crystal; system; functional; remark; ground-state partial charge on Zr from Bader analysis [e]; q_Bader(Zr) with the core hole (hole charge included) [e]
hydroxylated (-111) surface of monoclinic ZrO2 with 4.5 bridging OH groups per nm²; "surface Zr atom (bonded to 6 O, and to S of the adsorbate; 1.2 Å below the adsorbate-free surface's top heavy atom) beside reacted PhSH (split into C6H5S (on Zr) and H (on O)), surface coverage 0.75 nm⁻²"; r²SCAN on r²SCAN+rVV10 geometries; other products may be lower; 2.62; 2.60